Simulation summary

At the rev-vdW-DF2 level, CH3C(C)CHC(CH3)CH2O adsorbed on the Ru (10-11) facet shows a shortest bond from adsorbate C to surface Ru of 2.04 Å, a shortest bond from adsorbate O to surface Ru of 2.08 Å, a longest C-C bond length within the adsorbate of 1.54 Å and a C-O bond length within the adsorbate of 1.44 Å.